DFT results

At the PET-OMat-S (machine-learned potential) level, InZnAg2 [I4/mmm] shows a minimum optical phonon frequency ω_min at the Γ point (imaginary modes negative) of 66.62 1/cm.

At the hybrid DFT (HSE06) level, Sn2Pb3Se5 [R-3m] shows a computed smallest valence-to-conduction band gap at the same k-point of 0.343 eV.

According to rVV10, a neutral S vacancy defect (Vac_S) (next to 1 Ge and 2 Sb) in Ge2SbS3 [P-1] (36 atoms per supercell, pure elements as reference) has an E_f of 1.53 eV.

At the DFT (r2SCAN) level, Bi2AuSb (10-10) [R-3m] (t_film = 3.7 Å) shows a surface energy σ of 0.36 J/m2.

According to hybrid DFT (HSE06), a Zn-on-Cd substitution (Zn_Cd) (site 3 of 4) in Cd2SeTe [Cm] (on 1 of 16 sublattice sites) has a computed largest energy gap near the Fermi level of 1.317 eV and a computed energy gap between occupied and unoccupied states of 1.317 eV.

At the r2SCAN+SOC level, AlRhRuNb (110) [P4mm] (t_film = 6.3 Å) (remark: doubtful: it includes the strain energy of another functional's geometry) shows a surface energy σ of 2.18 J/m2.

At the DFT (r2SCAN) level, Sr5BaO6 (010) [C2/m] (t_film = 16.5 Å) shows an electron affinity (EA) of 1.05 eV.

At the DFT (PBEsol) level, the (110) surface of SrGeN2 [I-42d] (6.0 Å film) shows a surface energy σ of 1.16 J/m2.

At the DFT-LDA level, a neutral Sn vacancy (site 2 of 2) in Ag12InSn3 [P4/mmm] (32-atom cell, from the pure elements) (remark: doubtful: it includes the strain energy of another functional's geometry) shows an E_f of 1.26 eV.

At the hybrid DFT (HSE06) level, IrCeGe3 [I4mm] shows a net magnetization of 0.20 μB per atom.

At the r2SCAN+rVV10 level, Ni2TiZrGe2 [R3m] shows an average volume per atom of 15.7 Å3/atom.

According to r2SCAN+rVV10, NiHf2Si2 [P4/mbm] has a density of states within about 0.4 eV of the Fermi energy of 0.353 states/eV per atom.

According to vdW-DF, Al3In2P2As3 (100) [C2] (t_film = 13.6 Å) has an electron affinity (EA) of 3.24 eV.

At the hybrid DFT (HSE06) level, InAu3Mg4 [R-3m] shows a density of states within about 0.4 eV of the Fermi energy of 0.252 states/eV per atom.

At the PBEsol+DMFT level, CuRuSr2O6 [R3] shows a computed energy gap of 0.00 eV.

According to r2SCAN+SOC, a neutral Ga interstitial in Sc7Ga3N2 [Cmmm] (24-atom cell, from the pure elements) has an E_f of 1.09 eV.

At the MS1 level, Cu4Y3Si2 [C2/m] shows a density of states within about 0.2 eV of the Fermi energy of 0.404 states/eV per atom.

At the DFT (PBEsol) level, TiHf2Ge2 [P4/mbm] shows an elastic stiffness coefficient c33 of 224.9 GPa, an elastic stiffness coefficient c44 of 120.4 GPa, a ν_VRH of 0.232, a longitudinal sound speed in the polycrystalline material of 5.109 km/s, a transverse elastic wave velocity in the polycrystal of 3.019 km/s and a Debye temperature from elastic wave velocities of 383.3 K.

According to DFT (PBEsol), AuAsTe [C2/m] has an a of 12.18 angstrom, a b lattice parameter of 5.901 angstrom, a unit-cell edge length c of 4.087 angstrom, a ρ_calc of 9.320 g/cc, a mean NN distance of 2.570 angstrom and a ∠(a, c) of the conventional cell of 104.2 °.

At the hybrid DFT (HSE06) level, a neutral In-on-As antisite (next to 2 Al and 2 In) in In3AlAs4 [P-4m2] (32-atom cell) shows a computed energy gap between occupied and unoccupied states of 0.000 eV, a total spin moment m_s of the cell of 0.000 μB and a maximum atom-resolved spin moment of 0.000 μB.

According to vdW-DF2, Zn3Ca2Ge [Pmc2_1] has a density of states within about 0.4 eV of the Fermi energy of 0.386 states/eV per atom.

According to DFT (PBEsol), HgMgI2 [R-3m] has an average volume per atom of 40.8 Å3/atom.

According to rVV10, a Br-on-O substitution (Br_O) (site 1 of 3) in SO3 [P2_1/c] (on 1 of 24 sublattice sites) has a total spin moment m_s of the cell of 1 μB and a maximum atom-resolved spin moment of 0.210 μB.

At the MS-B86bl level, a C-on-B substitution (C_B) in CuRh5Sc2B2 [P4/mbm] (on 1 of 8 sublattice sites) (remark: doubtful: it includes the strain energy of another functional's geometry) shows a substitution energy E_sub of 1.87 eV.